BaSrPt2O6 [P-6m2] | DFT-PBEsol | m_e*: 0.88 m0
Sn3GeO4 [P21] | DFT (LDA) | m_e*: 0.33 m0
Sc2InN3 [Immm], -1.2% uniaxial strain along [100] | AM05 | m_e*: 0.40 m0
beta-Ge3N4 [P63/m], +3% biaxial strain in the (0001) plane, other dimensions held | DFT-PBEsol | m_e*: 0.20 m0
PdBrCl [Cc], -2% uniaxial strain along [100] | rev-vdW-DF2 | m_e*: 0.64 m0
SnSi4C5 [I-4m2], +3.38% shear strain between [110] and [001] | GFN1-xTB (tight binding) | m_e*: 0.45 m0
Hf2ZrTiS8 [Pmm2], at 4.5 GPa | PBE+U | m_e*: 0.57 m0
GeSiN2O [Cm], -2.25% biaxial strain in the (100) plane, other dimensions held | DFT-PBEsol | m_e*: 0.42 m0